formula  symmetry  theory  average distance from the V site to its 10 nearest neighbors [Å]
VNi3GeSi3  Pm  DFT (PBE)  2.616
W2VSi6  C2/m  DFT (PBE)  2.582
W2V2Ge3Si5  Pm  r2SCAN meta-GGA  2.609
PdVGeSi  Pm  DFT (PBEsol)  2.660